An ordered monolayer of the phosphonic acid C10H6F17O3P (R-PO(OH)2 → RPO3H* + ½ H2, R = 1H,1H,2H,2H-perfluorodecyl) on bare Re(0001) (3.81 molecules per nm², 1 per cell) was studied in rev-vdW-DF2, where its number of gauche defects in the tails equals 0 per cell, its mean number of adsorbate–substrate bonds equals 3 per molecule and its average distance from the adsorbate's O to the surface Re atoms it is bonded to equals 2.30 Å.
Within rev-vdW-DF2, an ordered monolayer of the silanetriol C4H12O3Si (O-H* + R-Si(OH)3 → O-Si(OH)2R* + H2O, R = butyl) on hydroxylated rutile SnO2(110), with 4.7 terminal OH and 4.7 bridging OH per nm² (3.11 molecules per nm², 2 per cell) (remark: sensitive to the slab's thickness; the silanes aren't cross-linked; includes a rearrangement of the surface) is found to have a number of gauche defects in the tails of 0 per cell, a mean number of adsorbate–substrate bonds of 1 per molecule and an average distance from the adsorbate's Si to the surface O atoms it is bonded to of 1.65 Å.
Within rev-vdW-DF2, an ordered monolayer of the thiol C18H38S (R-SH → RS* + H*, R = octadecyl, H* on a surface anion) on uncovered (0001) surface of the hexagonal phase of La2O3 (4.99 molecules per nm², 2 per cell) (remark: includes a rearrangement of the surface) is found to have a number of gauche defects in the tails of 0 per cell, a mean number of adsorbate–substrate bonds of 3 per molecule and an average distance from the adsorbate's S to the surface La atoms it is bonded to of 3.07 Å.
An ordered monolayer of the phosphonic acid C10H6F17O3P (R-PO(OH)2 → RPO3* + H2, R = 1H,1H,2H,2H-perfluorodecyl) on Pt(111) (clean surface) (3.75 molecules per nm², 1 per cell) was studied in rev-vdW-DF2, where its number of gauche defects in the tails equals 0 per cell, its mean number of adsorbate–substrate bonds equals 3 per molecule and its average distance from the adsorbate's O to the surface Pt atoms it is bonded to equals 2.08 Å.
An ordered monolayer of the phosphonic acid C18H39O3P (R-PO(OH)2 → RPO3H* + H*, R = octadecyl, H* on a surface anion) on bare (10-10)-oriented AlN surface (4.32 molecules per nm², 2 per cell) was studied in rev-vdW-DF2 (remark: protons moved, so the layer isn't quite the equation's product; the molecules pull a cation off the surface, and may etch it), where its number of gauche defects in the tails equals 0 per cell, its mean number of adsorbate–substrate bonds equals 3 per molecule and its average distance from the adsorbate's O to the surface Al atoms it is bonded to equals 1.83 Å.
An ordered monolayer of the amine C12H27N (R-NH2 → RNH2*, R = dodecyl) on Nb(110) (clean surface) (3.72 molecules per nm², 2 per cell) was studied in rev-vdW-DF2, where its number of gauche defects in the tails equals 0 per cell, its mean number of adsorbate–substrate bonds equals 1 per molecule and its average distance from the adsorbate's N to the surface Nb atoms it is bonded to equals 2.35 Å.
Within rev-vdW-DF2, an ordered monolayer of the sulfonic acid C8H18O3S (R-SO3H → RSO3* + ½ H2, R = octyl) on Rh(111) (clean surface) (3.22 molecules per nm², 1 per cell) is found to have a number of gauche defects in the tails of 0 per cell, a mean number of adsorbate–substrate bonds of 3 per molecule and an average distance from the adsorbate's O to the surface Rh atoms it is bonded to of 2.23 Å.
Within rev-vdW-DF2, an ordered monolayer of the carboxylic acid C13H26O2 (R-COOH → RCOO* + ½ H2, R = dodecyl) on bare (100)-oriented ZrN surface (4.77 molecules per nm², 1 per cell) is found to have a number of gauche defects in the tails of 0 per cell, a mean number of adsorbate–substrate bonds of 2 per molecule and an average distance from the adsorbate's O to the surface Zr atoms it is bonded to of 2.20 Å.
Within rev-vdW-DF2, an ordered monolayer of the thiol C18H38S (R-SH → RS* + H*, R = octadecyl, H* on a surface anion) on clean α-Al2O3(1-102) surface (2.74 molecules per nm², 2 per cell) is found to have a number of gauche defects in the tails of 1 per cell, a mean number of adsorbate–substrate bonds of 1 per molecule and an average distance from the adsorbate's S to the surface Al atoms it is bonded to of 2.33 Å.
An ordered monolayer of the phosphonic acid C12H24F3O3P (R-PO(OH)2 → RPO3H* + ½ H2, R = 12,12,12-trifluorododecyl) on Cu(100) (clean surface) (3.94 molecules per nm², 1 per cell) was studied in rev-vdW-DF2, where its number of gauche defects in the tails equals 0 per cell, its mean number of adsorbate–substrate bonds equals 3 per molecule and its average distance from the adsorbate's O to the surface Cu atoms it is bonded to equals 2.12 Å.
Within rev-vdW-DF2, an ordered monolayer of the amine C8H19N (R-NH2 → RNH2*, R = octyl) on Ta(110) (clean surface) (5.21 molecules per nm², 2 per cell) is found to have a number of gauche defects in the tails of 0 per cell, a mean number of adsorbate–substrate bonds of 1 per molecule and an average distance from the adsorbate's N to the surface Ta atoms it is bonded to of 2.35 Å.
An ordered monolayer of the carboxylic acid C12H22O2 (R-COOH → RCOO* + ½ H2, R = undec-10-enyl) on bare NiAl(110) (3.46 molecules per nm², 2 per cell) was studied in rev-vdW-DF2, where its number of gauche defects in the tails equals 0 per cell, its mean number of adsorbate–substrate bonds equals 2 per molecule and its average distance from the adsorbate's O to the surface Al atoms it is bonded to equals 1.90 Å.
Within rev-vdW-DF2, an ordered monolayer of the sulfonic acid C8H18O3S (R-SO3H → RSO3* + ½ H2, R = octyl) on bare (100)-oriented TiN surface (4.48 molecules per nm², 2 per cell) is found to have a number of gauche defects in the tails of 0 per cell, a mean number of adsorbate–substrate bonds of 2 per molecule and an average distance from the adsorbate's O to the surface Ti atoms it is bonded to of 2.08 Å.
Within rev-vdW-DF2, an ordered monolayer of the carboxylic acid C5H10O2 (R-COOH → RCOO* + H*, R = butyl, H* on a surface anion) on bare rutile GeO2(110) (3.74 molecules per nm², 2 per cell) (remark: sensitive to the slab's thickness) is found to have a number of gauche defects in the tails of 0 per cell, a mean number of adsorbate–substrate bonds of 1.5 per molecule and an average distance from the adsorbate's O to the surface Ge atoms it is bonded to of 2.00 Å.
An ordered monolayer of the phosphonic acid C12H27O3P (R-PO(OH)2 → RPO3H* + ½ H2, R = dodecyl) on Pd(111) (clean surface) (4.36 molecules per nm², 2 per cell) was studied in rev-vdW-DF2 (remark: r2SCAN+rVV10's magnetism here may be an artefact; without spin, though the layer may be magnetic), where its number of gauche defects in the tails equals 0 per cell, its mean number of adsorbate–substrate bonds equals 2 per molecule and its average distance from the adsorbate's O to the surface Pd atoms it is bonded to equals 2.16 Å.
Within rev-vdW-DF2, an ordered monolayer of the thiol C11H25NS (R-SH → RS* + ½ H2, R = 11-aminoundecyl) on Ni(111) (clean surface) (3.85 molecules per nm², 1 per cell) is found to have a number of gauche defects in the tails of 0 per cell, a mean number of adsorbate–substrate bonds of 3 per molecule and an average distance from the adsorbate's S to the surface Ni atoms it is bonded to of 2.19 Å.
Within rev-vdW-DF2, an ordered monolayer of the alcohol C18H38O (R-OH → RO* + H*, R = octadecyl, H* on a surface anion) on bare monoclinic ZrO2(001) (2.48 molecules per nm², 2 per cell) is found to have a number of gauche defects in the tails of 0 per cell, a mean number of adsorbate–substrate bonds of 2 per molecule and an average distance from the adsorbate's O to the surface Zr atoms it is bonded to of 2.17 Å.
An ordered monolayer of the carboxylic acid C13H23F3O2 (R-COOH → RCOO* + ½ H2, R = 12,12,12-trifluorododecyl) on W(110) (clean surface) (4.04 molecules per nm², 2 per cell) was studied in rev-vdW-DF2 (remark: a carboxylate has bent over, and binds through its carbon too), where its number of gauche defects in the tails equals 0 per cell, its mean number of adsorbate–substrate bonds equals 4 per molecule, its average distance from the adsorbate's O to the surface W atoms it is bonded to equals 2.15 Å and its average distance from the adsorbate's C to the surface W atoms it is bonded to equals 2.45 Å.
Within rev-vdW-DF2, an ordered monolayer of the alkene C8H7F9 (Ge-H* + R-CH=CH2 → Ge-CH2CH2R*, R = 1H,1H,2H,2H-perfluorohexyl) on Ge(100)-(2×1), with one H on each dimer atom (3.13 molecules per nm², 2 per cell) is found to have a number of gauche defects in the tails of 0 per cell, a mean number of adsorbate–substrate bonds of 1 per molecule and an average distance from the adsorbate's C to the surface Ge atoms it is bonded to of 2.00 Å.
An ordered monolayer of the thiol C6H5F9S (R-SH → RS* + H*, R = 1H,1H,2H,2H-perfluorohexyl, H* on a surface anion) on bare wurtzite ZnO(10-10) (1.99 molecules per nm², 1 per cell) was studied in rev-vdW-DF2, where its number of gauche defects in the tails equals 0 per cell, its mean number of adsorbate–substrate bonds equals 2 per molecule and its average distance from the adsorbate's S to the surface Zn atoms it is bonded to equals 2.40 Å.
An ordered monolayer of the alcohol C12H26O (R-OH → RO* + ½ H2, R = dodecyl) on bare (110)-oriented RuAl surface (3.99 molecules per nm², 1 per cell) was studied in rev-vdW-DF2 (remark: r2SCAN+rVV10's magnetism here may be an artefact), where its number of gauche defects in the tails equals 0 per cell, its mean number of adsorbate–substrate bonds equals 3 per molecule, its average distance from the adsorbate's O to the surface Al atoms it is bonded to equals 2.00 Å and its O_ads–Ru_surf bond distance equals 2.34 Å.
Within rev-vdW-DF2, an ordered monolayer of the alcohol C12H26O (R-OH → RO* + ½ H2, R = dodecyl) on Co(0001) (clean surface) (5.44 molecules per nm², 2 per cell) is found to have a number of gauche defects in the tails of 0 per cell, a mean number of adsorbate–substrate bonds of 3 per molecule and an average distance from the adsorbate's O to the surface Co atoms it is bonded to of 2.01 Å.
Within rev-vdW-DF2, an ordered monolayer of the alkyne C12H5F17 (R-C≡CH → RCC* + ½ H2, R = 1H,1H,2H,2H-perfluorodecyl) on Au(111) (clean surface) (2.75 molecules per nm², 1 per cell) (remark: without the herringbone reconstruction) is found to have a number of gauche defects in the tails of 0 per cell, a mean number of adsorbate–substrate bonds of 4 per molecule and an average distance from the adsorbate's C to the surface Au atoms it is bonded to of 2.30 Å.
An ordered monolayer of the amine C10H6F17N (R-NH2 → RNH2*, R = 1H,1H,2H,2H-perfluorodecyl) on bare tetragonal SrTiO3(001), SrO-ended (2.2 molecules per nm², 2 per cell) was studied in rev-vdW-DF2, where its number of gauche defects in the tails equals 1 per cell, its mean number of adsorbate–substrate bonds equals 1.5 per molecule, its average distance from the adsorbate's N to the surface Sr atoms it is bonded to equals 2.70 Å and its F_ads–Sr_surf bond distance equals 2.72 Å.
Within rev-vdW-DF2, an ordered monolayer of the carboxylic acid C7H5F9O2 (R-COOH → RCOO* + ½ H2, R = 1H,1H,2H,2H-perfluorohexyl) on Ir(111) (clean surface) (2.24 molecules per nm², 1 per cell) is found to have a number of gauche defects in the tails of 0 per cell, a mean number of adsorbate–substrate bonds of 2 per molecule and an average distance from the adsorbate's O to the surface Ir atoms it is bonded to of 2.10 Å.
Within rev-vdW-DF2, an ordered monolayer of the phosphonic acid C11H26NO3P (R-PO(OH)2 → RPO3H* + H*, R = 11-aminoundecyl, H* on a surface anion) on adsorbate-free monoclinic HfO2(001) surface (2.53 molecules per nm², 2 per cell) (remark: protons moved, so the layer isn't quite the equation's product; includes a rearrangement of the surface) is found to have a number of gauche defects in the tails of 0 per cell, a mean number of adsorbate–substrate bonds of 4 per molecule and an average distance from the adsorbate's O to the surface Hf atoms it is bonded to of 2.25 Å.